crystal, system, method, remark, ΔE_TS (vs. separated reactants) [eV], activation energy from the adsorbed state [eV], "E_TS(inhibited) − E_TS(uninhibited), each at its best site [eV]"
aminated (001) facet of monoclinic HfO2 with bridge sites occupied by NH2 at 3.8 groups/nm² and OH at 3.8 groups/nm², "reaction O-H* + HfCl4 → O-HfCl3* + HCl at a full inhibitor layer of aniline (bound by aniline + NH2* → C6H6N* + NH3; 3.8 per nm²), 1.06 nm² surface unit cell", ωB97M-V//r2SCAN+rVV10, "not checked against measurements; from a constrained structure, not a true saddle; the slab has a lower form; the true top may be higher", 1.21, 2.44, 2.58